Simulation summary

Crystal; Space group; Method; Length of lattice vector a [Å]; Length of lattice vector c [Å]
trigonal NbWS2Te2; P3m1; PBE+D3(BJ); 3.391; 12.88